compound, symmetry, case, theory, remark, result
Hf3Zr2SSe9, P3m1, "neutral Se vacancy (site 8 of 9), 45-atom cell", rVV10, -, theoretical max. energy gap near EF 0.203 eV; theoretical ε(lowest unoccupied) − ε(highest occupied) 0.000 eV
ordered Hf2.5Zr0.5C2N, #156, "P_C (site 1 of 4), 1 of 16 replaced", vdW-DF2, doubtful: it includes the strain energy of another functional's geometry, substitution energy 2.0 eV